DFT results

1. single Cl atom on suspended graphene containing a 21.8° pentagon-heptagon tilt grain boundary: rev-vdW-DF2 on r²SCAN+rVV10 geometries (remark: r2SCAN+rVV10 missed the one such barrier measured; bonds of the sheet break open; a lower site may be missing; the atom probably desorbs more easily than it passes; partly strain, at r2SCAN+rVV10's lattice constant) ΔE‡ for passage through the sheet (from the landing site) 8.25 eV
2. single Zn atom on freestanding monolayer 1H-WSe₂ with one W and three adjacent Se atoms removed from the upper face: r²SCAN+rVV10 (remark: not checked against measurements; leaving the opening costs more) energy barrier for penetration through the sheet from above, measured from the landing site 0.34 eV, out-of-plane diffusion barrier across the sheet from the bottom side, from the landing site 0.20 eV
3. one Zr atom on free-standing monolayer 1H-WS2 with two neighbouring S vacancies in the upper face: rev-vdW-DF2 on r²SCAN+rVV10 geometries (remark: not checked against measurements; from below, a trap on the path costs more to leave) energy barrier for penetration through the sheet from above, measured from the landing site 4.74 eV, out-of-plane diffusion barrier across the sheet from the bottom side, from the landing site 1.40 eV
4. one Nb atom on free-standing monolayer 1H-MoSe2 with a vacancy of one Mo and all its six Se neighbours: RPBE on r²SCAN+rVV10 geometries (remark: not checked against measurements; the empty opening is metastable; leaving the opening costs more) Eb for penetration through the sheet, from the landing site 0.78 eV
5. single Mn atom on unsupported graphene with a six-carbon hole (one ring) functionalized with H, one per rim atom on all 6 rim atoms: RPBE on r²SCAN+rVV10 geometries (remark: not checked against measurements; the highest hop lies on one face, not in the crossing) Eb for penetration through the sheet, from the landing site 1.41 eV
6. one In atom on free-standing pristine monolayer 1H-MoS₂, at 4% biaxial tension: RPBE on r²SCAN+rVV10 geometries (remark: not checked against measurements) Eb for penetration through the sheet, from the landing site 4.90 eV
7. one tin atom on an unsupported 1H-WSe₂ monolayer with two neighbouring columns of selenium removed: HSE06+rVV10 on r²SCAN+rVV10 geometries (remark: not checked against measurements; leaving the opening costs more) Eb for penetration through the sheet, from the landing site 1.21 eV, permeation barrier across the sheet, referenced to the lowest-energy site 1.33 eV
8. Ti adatom on a free-standing 1H-MoTe₂ monolayer containing a single top-layer Te vacancy: rev-vdW-DF2 on r²SCAN+rVV10 geometries (remark: not checked against measurements; from below, a trap on the path costs more to leave; leaving the opening costs more) energy barrier for penetration through the sheet from above, measured from the landing site 3.98 eV, out-of-plane diffusion barrier across the sheet from the bottom side, from the landing site 0.37 eV
9. one C atom on free-standing monolayer 1H-WSe2 with one Se vacancy in the upper face: rev-vdW-DF2 on r²SCAN+rVV10 geometries (remark: r2SCAN+rVV10 missed the one such barrier measured; bonds of the sheet break open; only between two bound sites, not for getting free; partly strain, at r2SCAN+rVV10's lattice constant) penetration barrier from the landing site, approaching from above 4.90 eV, penetration barrier from the lower side, relative to the initially adsorbed state 0.74 eV
10. one N atom on free-standing monolayer 1H-WS2 with one S vacancy in the upper face: HSE06-D3(BJ) on r²SCAN+rVV10 geometries (remark: r2SCAN+rVV10 missed the one such barrier measured; a lower path may be missing; the atom probably desorbs more easily than it passes; partly strain, at r2SCAN+rVV10's lattice constant) penetration barrier from the landing site, approaching from above 7.42 eV, penetration barrier from the lower side, relative to the initially adsorbed state 2.21 eV
11. one Cd atom on free-standing monolayer 1H-WSe2 with O in place of one Se of the upper face: r²SCAN+rVV10 (remark: not checked against measurements) energy barrier for penetration through the sheet from above, measured from the landing site 5.71 eV, out-of-plane diffusion barrier across the sheet from the bottom side, from the landing site 5.48 eV
12. one Se atom + pristine 1L-WSe₂ (1H phase, no substrate): HSE06-D3(BJ) on r²SCAN+rVV10 geometries (remark: r2SCAN+rVV10 missed the one such barrier measured; bonds of the sheet break open; new bonds form within the sheet; the atom probably desorbs more easily than it passes; the top is a crossing of two spin states, not a saddle; changing places with one of the sheet's atoms may be far easier; partly strain, at r2SCAN+rVV10's lattice constant) ΔE‡ for passage through the sheet (from the landing site) 5.07 eV
13. lone rhenium atom on a free-standing one-layer 1T-PtSe₂ membrane with two Se vacancies, one in each face and as near each other as possible: rev-vdW-DF2 on r²SCAN+rVV10 geometries (remark: not checked against measurements; may not be converged; a trap on the path costs more to leave) Eb for penetration through the sheet, from the landing site 0.67 eV
14. one Se atom on free-standing pristine monolayer 1H-MoS2: HSE06-D3(BJ) on r²SCAN+rVV10 geometries (remark: r2SCAN+rVV10 missed the one such barrier measured; bonds of the sheet break open; the guest pulls one of the sheet's atoms from its place; the atom probably desorbs more easily than it passes; partly strain, at r2SCAN+rVV10's lattice constant) ΔE‡ for passage through the sheet (from the landing site) 6.87 eV
15. single Sc atom on free-standing monolayer 1H-WS₂ with one S of the top layer substituted by O: r²SCAN+rVV10 (remark: not checked against measurements) energy barrier for penetration through the sheet from above, measured from the landing site 4.32 eV, out-of-plane diffusion barrier across the sheet from the bottom side, from the landing site 3.07 eV
16. one Nb atom on free-standing monolayer 1H-MoTe2 with two Te vacancies, one in each face and as close as they can be: RPBE on r²SCAN+rVV10 geometries (remark: not checked against measurements; leaving the opening costs more) Eb for penetration through the sheet, from the landing site 0.90 eV